DFT results

LiBC (P6₃/mmc, No. 194), hydrogen at an interstitial site / r²SCAN+rVV10, against HSE06's band edges / EC − ED: 0.32 eV / acceptor CTL w.r.t. VBM: 1.28 eV / min(ET − EV, EC − ET) for the deepest defect level: 0.32 eV / formation energy of H_i⁺ at the VBM: 1.08 eV
zircon (ZrSiO₄), phosphorus at the silicon position / r²SCAN, against HSE06's band edges / EC − ED: 0.98 eV / min(ET − EV, EC − ET) for the deepest defect level: 0.98 eV
calcite-type InBO₃, hydrogen at an interstitial site / r²SCAN, against HSE06's band edges / EC − ED: 0.71 eV / acceptor CTL w.r.t. VBM: 3.99 eV / min(ET − EV, EC − ET) for the deepest defect level: 0.71 eV / formation energy of H_i⁺ at the VBM relative to H₂ gas: -1.59 eV
In₂GaAlAs₄ (I4̄, No. 82), silicon at the gallium position / a hydrogen-like model (on r²SCAN's band mass) (remark: a hydrogen-like estimate) / EC − ED: 0.01 eV / min(ET − EV, EC − ET) for the deepest defect level: 0.01 eV